First-principles data

At the vdW-DF3-opt1 level, intermetallic PdNiIn₂Bi in #156 shows a D(E) averaged from about 0.2 eV below to about 0.2 eV above EF of 0.515 states/eV per atom.